Calculated properties

compound; space group; system; theory; result
trigonal Mg₂ZnO₃; P3̄m1, #164; biaxially strained by +3% in the (0001) plane; revTPSS; average volume per atom 10 Å^3/atom
rhombohedral Mo₂PSe₂; R3̄m, #166; -; r2SCAN+rVV10; computed E_gap 0.0 eV